First-principles data

PBEsol predicts that ordered AgAlS0.5Te0.5Se (space group C2, No. 5) (+1% biaxial strain in the (001) plane) (remark: without LO-TO splitting) has a top zone-centre optical mode of 397 cm-1.
PBEsol gives LaNiPtGa (space group R3m) (remark: without LO-TO splitting) a top zone-centre optical mode of 228 cm-1.